Computed values

At the rev-vdW-DF2 level, the band of the bend of OH bonded to Si (mixed with the Si-O stretch of OH bonded to Si; motion of the slab's own bonds; the lower in wavenumber of 2 such; one mode per cell) at the reacting site before the step O-SiMe3* + Si2Cl6 → O-Si(SiCl3)Cl2* + SiMe3Cl (earlier: SiMe3(NMe2) binds at O-H and loses NMe2 as HNMe2; SiCl3 = trichlorosilyl) on α-cristobalite SiO2(101) with 4.9 single silanols per nm² (1.6 nm² cell) (remark: not checked against measurements) shows an infrared intensity (per cell, field normal to the surface) of 2.0 km/mol.